Simulation summary

Task: estimate the DFT (PBEsol) result for a (100) slab of orthorhombic Au3 In1 (Pmmn, #59) (7.1 Å thick layer).
Answer: γ_surf 0.88 J/m²

Q: What does PBE+D4 give for monoclinic Bi1 Br4 S4 Sb3 (Pm, #6)?
A: The CBM effective mass is 0.37 m0.

Q: What does PET-OMat-S (machine-learned potential) give for monoclinic Ge1 Pt8 Si3 (Pm, #6)?
A: The Debye temperature from elastic constants is 214.2 K.

Task: estimate the PBE+D3(BJ) result for orthorhombic Cd2 Mg1 Te5 Zn2 (Imm2, #44).
Answer: calculated largest eigenvalue gap in the neighborhood of the Fermi level 1.006 eV and calculated highest occupied to lowest unoccupied eigenvalue gap 1.006 eV